DFT results

## near-interface N_O in a-SiO2/a-InGaZnO4 (model 2), 1.5 Å into the amorphous InGaZnO4 from interface 1
r2SCAN results
remark: one site in one model; one charge is only metastable; the glass itself may hold the carrier; the defect moves or rebonds away from this site; an unsure charge correction; the same calculation in HSE06 missed its lab check
transition level above valence band of amorphous InGaZnO4 (+4/+3): 1.58 eV